The (11-20) face of hexagonal TaWN2 (P-6m2) (5.8 Å thick film) was studied in PBE, where its work function equals 4.12 eV.